Simulation summary

Compound & Functional & Remark & Result \\
\hline
non-crystalline Ge₁₃Sb₄₀Se₄₇ & r2SCAN with HSE06's shift & a learned potential made the glass & real part of the refractive index at 1550 nm 4.096 \\
non-crystalline Al₂O₃-MgO-SiO₂ (29 mol% Al₂O₃ and 24.5 mol% SiO₂, balance MgO) & a learned potential & - & mass density 2.769 g/cc; total atomic number density 82.42 atoms/nm³; cation coordination number (average) 4.407 \\
a-Fe₇₁Ge₁₂P₁₇ & r2SCAN & a learned potential made the glass & mass density 7.262 g/cc; average coordination number 11.8; bond length averaged over all bonds 2.574 Å; formation energy -0.0743 eV per atom \\
amorphous Ge24Si12Se64 & r2SCAN+D3 & a learned potential made the glass & formation energy -0.268 eV per atom \\
non-crystalline As₃₉Sb₂₄Se₃₇ & r2SCAN+rVV10 & a learned potential made the glass & mass density 5.084 g/cc; Young's modulus 21.6 GPa; average coordination number 2.69; bond length averaged over all bonds 2.577 Å; formation energy -0.0255 eV per atom \\
non-crystalline Zr₀.₆₄Si₀.₃₆O₂ & r2SCAN & a learned potential made the glass & low-frequency dielectric constant 14.3 \\
non-crystalline In₀.₇₃Zn₀.₁₇Ga₀.₁O₁.₄₁₅ & r2SCAN+rVV10 & a learned potential made the glass & mass density 6.568 g/cc; Young's modulus 110 GPa; avg. CN of cations 5.27; bond length averaged over all bonds 2.115 Å; formation energy -1.77 eV per atom \\
amorphous Hf64Y36 oxynitride with 18% N & r2SCAN with HSE06's shift & a learned potential made the glass & computed E_Tauc 3.96 eV; real part of the refractive index at 633 nm 2.174 \\
amorphous Si58Ge28Li14 oxide & r2SCAN & a learned potential made the glass & low-frequency dielectric constant 5.32 \\
non-crystalline As₁₀Ge₉In₈Te₇₃ & r2SCAN & a learned potential made the glass & low-frequency dielectric constant 31.4 \\
non-crystalline Si₀.₆₁Mg₀.₃₉OxNy (N/(N+O) = 0.55) & r2SCAN+rVV10 & a learned potential made the glass & mass density 2.908 g/cc; Young's modulus 155 GPa; avg. CN of cations 4.25; bond length averaged over all bonds 1.870 Å; formation energy -1.93 eV per atom \\
amorphous Zr51Si49 oxide & r2SCAN+rVV10 & a learned potential made the glass & mass density 3.820 g/cc; Young's modulus 94.3 GPa; avg. CN of cations 5.07; bond length averaged over all bonds 1.924 Å; formation energy -3.27 eV per atom \\
non-crystalline Hf₀.₉₁La₀.₀₉OxNy (N/(N+O) = 0.23) & r2SCAN & a learned potential made the glass & low-frequency dielectric constant 24.3 \\
non-crystalline Al-Ba-O (cation ratio Al:Ba = 79:21) & r2SCAN with HSE06's shift & a learned potential made the glass & computed E_Tauc 5.43 eV; real part of the refractive index at 633 nm 1.682 \\
non-crystalline La₂O₃-BaO-Nb₂O₅ (36.2 mol% La₂O₃ and 8.7 mol% Nb₂O₅, balance BaO) & r2SCAN with HSE06's shift & a learned potential made the glass & computed E_Tauc 4.43 eV; real part of the refractive index at 633 nm 1.987 \\
non-crystalline ZnO-Ga₂O₃-SiO₂-SnO₂ (15.1 mol% SiO₂, 8.6 mol% SnO₂ and 7.5 mol% Ga₂O₃, balance ZnO) & r2SCAN with HSE06's shift & a learned potential made the glass & real part of the refractive index at 633 nm 1.902 \\
amorphous Si95Al5 oxynitride with 83% N & r2SCAN+rVV10 & a learned potential made the glass & mass density 3.010 g/cc; Young's modulus 240 GPa; avg. CN of cations 4.03; bond length averaged over all bonds 1.734 Å; formation energy -1.35 eV per atom \\
non-crystalline Si₀.₈₉C₀.₀₆N₀.₀₅ (density 2.272 g/cm³) & r2SCAN & a learned potential made the glass & low-frequency dielectric constant 15.4 \\
non-crystalline Si₀.₆₇Sr₀.₂₄B₀.₀₉OxNy (N/(N+O) = 0.2) & r2SCAN+rVV10 & a learned potential made the glass & bond length averaged over all bonds 1.976 Å; formation energy -2.62 eV per atom \\
amorphous Si80Ca20 oxynitride with 7% N & r2SCAN with HSE06's shift & a learned potential made the glass & computed E_Tauc 6.17 eV; real part of the refractive index at 633 nm 1.578 \\
non-crystalline Ge₇Se₇Te₈₆ & r2SCAN with HSE06's shift & a learned potential made the glass & real part of the refractive index at 1550 nm 4.633 \\
amorphous Si55Mg19Zr15Al11 oxide & r2SCAN with HSE06's shift & a learned potential made the glass & computed E_Tauc 5.87 eV; real part of the refractive index at 633 nm 1.659 \\
non-crystalline Hf₀.₈₇Ti₀.₁₃O₂ & r2SCAN with HSE06's shift & a learned potential made the glass & computed E_Tauc 4.26 eV; real part of the refractive index at 633 nm 2.143 \\
amorphous Ti73Nb18Si9 oxide & r2SCAN+rVV10 & a learned potential made the glass & mass density 3.944 g/cc; Young's modulus 113 GPa; avg. CN of cations 5.56; bond length averaged over all bonds 1.927 Å; formation energy -3.16 eV per atom \\
non-crystalline ZrO₂-La₂O₃-Nb₂O₅-Y₂O₃ (19.1 mol% La₂O₃, 16.9 mol% Nb₂O₅ and 11 mol% Y₂O₃, balance ZrO₂) & r2SCAN+rVV10 & a learned potential made the glass & mass density 5.546 g/cc; Young's modulus 110 GPa; avg. CN of cations 6.58; bond length averaged over all bonds 2.237 Å; formation energy -3.55 eV per atom \\
non-crystalline Si₀.₇₃Al₀.₂₇OxNy (N/(N+O) = 0.73) & r2SCAN+rVV10 & a learned potential made the glass & mass density 3.031 g/cc; Young's modulus 216 GPa; avg. CN of cations 4.07; bond length averaged over all bonds 1.757 Å; formation energy -1.60 eV per atom \\
non-crystalline Al₀.₆₂B₀.₂Si₀.₁₈OxNy (N/(N+O) = 0.46) & r2SCAN with HSE06's shift & a learned potential made the glass & computed E_Tauc 5.05 eV; real part of the refractive index at 633 nm 1.837 \\
non-crystalline Nb₂O₅/SiO₂-doped TiO₂ (14.3 mol% Nb₂O₅ and 9.1 mol% SiO₂) & r2SCAN & a learned potential made the glass & low-frequency dielectric constant 23.6 \\
non-crystalline Ge₁₂Sb₁₉Te₆₉ & r2SCAN with HSE06's shift & a learned potential made the glass & real part of the refractive index at 1550 nm 4.834 \\
non-crystalline Se₈₄Si₁₆ & r2SCAN with HSE06's shift & a learned potential made the glass & real part of the refractive index at 1550 nm 2.346 \\
non-crystalline Ge₁₁Sb₈Se₈₁ & r2SCAN with HSE06's shift & a learned potential made the glass & real part of the refractive index at 1550 nm 2.652 \\
non-crystalline Hf₀.₆₄Sr₀.₂₂Sc₀.₁₄OxNy (N/(N+O) = 0.18) & r2SCAN & a learned potential made the glass & low-frequency dielectric constant 17.4 \\